DFT-r2SCAN predicts that TaZrCoSi2 in C2/m has a volume per atom of 14.9 A^3/atom.
SevenNet-l3i5 (machine-learned potential) predicts that rhombohedral YMg₂SbO₆ in #146 has a formation enthalpy of -2.50 eV atom⁻¹.